Calculated properties

transition-state theory on HSE06-D3(BJ)//r2SCAN+rVV10 run on amorphous Ta2O5 with 4.7 OH per nm², reaction O-H* + MoCl5 → O-MoCl4* + HCl at a full inhibitor layer of bis(dimethylamino)dimethylsilane (bound by SiMe2(NMe2)2 + H* → SiC4H12N* + C2H7N; 3.1 per nm²), less one molecule per cell,, 1.27 nm² cell, gas at 10 Pa (remark: not checked against measurements; an unconfirmed saddle; one patch of a glass that a learned potential made; other bonds change too; the adsorbed precursor is ionized, so this holds only at about one per cell; the slab has a lower form; with estimated vibrations) finished: Arrhenius activation energy of the reaction from the adsorbed state at 400 °C = 0.16 eV, log10 of the first-order rate constant for reaction of the adsorbed species, in s⁻¹, at 400 °C = 10.2
r2SCAN on r2SCAN+rVV10 geometries run on amorphous SiO2 with 4.1 Si-CH3 per nm², N atom (in a molecule with no bond to the surface; bonded to 2 C and Hf; one of 4 alike) of intact adsorbed Hf(NEtMe)4, coverage 0.69 per nm² (remark: one small patch, and a learned potential made the glass) finished: Bader atomic charge q(N) in the electronic ground state = -1.30 e, Bader charge on N in the core-hole state, including the charge of the hole = -1.20 e, number of electrons gained by the adsorbate on core-hole formation from Bader analysis, which overestimates the charge transfer = 0.05, max–min spread in initial-state N 1s chemical shifts among like atoms = 0.19 eV